DFT results

According to RPBE//rev-vdW-DF2, CH$_{3}$N* → CH$_{3}$* + N* on the Si-terminated tetragonal WSi$_{2}$(112) surface (remark: not checked against measurements) has a ΔE$_{rxn}$ (species adsorbed separately) of -0.97 eV.
According to optB88-vdW//rev-vdW-DF2, Ru(CH$_{2}$CHCH$_{2}$)(CH$_{2}$CCH$_{2}$)* → Ru(CH$_{2}$CHCH$_{2}$)* + CH$_{2}$CCH$_{2}$* on Ru(0001) (remark: this method puts whole depositions too far uphill) has a ΔE$_{rxn}$ (species adsorbed separately) of 0.03 eV.
According to rev-vdW-DF2//r2SCAN+rVV10, the reaction C6H6N* + H2O → aniline + OH* at a full inhibitor layer of aniline (bound by aniline → C6H6N* + ½ H2; 2.0 per nm²) on clean Co(0001) (supercell area of 1.47 nm²) (remark: r2SCAN+rVV10 missed its lab check on layers' densities and losses; the reference surface isn't in its lowest form) has a reaction energy from the separated reactants to the adsorbed products of -0.74 eV, a ΔE$_{rxn}$ (separated reactants → separated products) of 0.61 eV and a byproduct desorption energy, E$_{des}$ of 1.35 eV.
According to rev-vdW-DF2, Rh(hfac)(CO)* → Rh(CO)* + hfac* on the Rh(111) surface (hfac: hexafluoroacetylacetonate) (remark: this method puts whole depositions too far uphill) has a ΔE$_{rxn}$ (species adsorbed separately) of 0.21 eV.
At the optB88-vdW//rev-vdW-DF2 level, the elementary step CH$_{3}$CHO* + * → CH$_{3}$CO* + H* on CoSi$_{2}$(111) with Si termination (remark: not checked against measurements) shows a ΔE$_{rxn}$ (species adsorbed separately) of -0.09 eV.
At the optB88-vdW//rev-vdW-DF2 level, Al(C$_{2}$H$_{5}$)Cl* dissociation to Al(C$_{2}$H$_{5}$)* + Cl* on the IrAl(110) surface exposing both Al and Ir (remark: this method puts whole depositions too far uphill) shows a ΔE$_{rxn}$ (species adsorbed separately) of 0.21 eV.
At the rev-vdW-DF2 level, the reaction SiH3I* → SiH3* + I* on Si-terminated MnP-type RhSi(011) (axes b < a < c) (remark: not checked against measurements; a pose with a barely broken bond is lower) shows a ΔE$_{rxn}$ (species adsorbed separately) of -1.12 eV.
At the r2SCAN+rVV10 level, the reaction SiH2* → Si* + H2(g) (elimination from an adsorbed fragment; the group's H leaves with one of its own H atoms) bridging neighbouring atoms of two dimers in one row (Ge and Ge) on H-terminated Ge(001)-(2×1) except at the reaction site (surface supercell of 2.56 nm²) (remark: not checked against measurements) shows an E$_{rxn}$ to fully separated products of 1.26 eV, a ΔE$_{rxn}$ (adsorbed products, before desorption) of 1.25 eV and an E$_{des}$ (product) of 0.01 eV.
According to RPBE//rev-vdW-DF2, the reaction CH3OH* → CH2OH* + H* on Al-terminated Al3Ti(110) (remark: not checked against measurements) has a ΔE$_{rxn}$ (species adsorbed separately) of 0.54 eV.
At the HSE06-D3(BJ)//r2SCAN+rVV10 level, the reaction Cl* + H* → HCl(g) (recombinative desorption) at two bonded surface atoms (Si-Cl and Si-H) on otherwise H-saturated Si(110) (surface supercell of 1.25 nm²) (remark: not checked against measurements) shows an E$_{rxn}$ to fully separated products of 3.06 eV, a ΔE$_{rxn}$ (adsorbed products, before desorption) of 2.72 eV and an E$_{des}$ (product) of 0.33 eV.
At the r2SCAN+rVV10//rev-vdW-DF2 level, the reaction Ni(CH3N(CH3)CHCH(CH3)O)(dmap)* → Ni(dmap)* + CH3N(CH3)CHCH(CH3)O* on Si-terminated NiSi2(111) (dmap: 1-dimethylamino-2-propoxide) (remark: this method puts whole depositions too far uphill) shows a ΔE$_{rxn}$ (species adsorbed separately) of -1.20 eV.
At the rev-vdW-DF2 level, *IrO$_{3}$ → *IrO$_{2}$ + *O over Ir(211) (remark: this method puts whole depositions too far uphill) shows a ΔE$_{rxn}$ (species adsorbed separately) of -1.40 eV.